ωB97X-D3(BJ) gives gaseous BH(iPr)2⁺ (doublet, cation of: diisopropylborane) a Hirshfeld charge of the boron atom of 0.26 e, a Hirshfeld atomic charge of the terminal H on the B centre of -0.01 e, a least positive Hirshfeld charge on one isopropyl ligand of 0.37 e, a most positive Hirshfeld charge on one isopropyl ligand of 0.39 e, a spin population (Hirshfeld) of the boron atom of 0.18 and a net Hirshfeld spin population at the lone H ligand of the central B of 0.00.